First-principles data

We ran r2SCAN on C₂HfW₂ (space group R3̄m) and found that its cell volume per atom is 12 Å3/atom.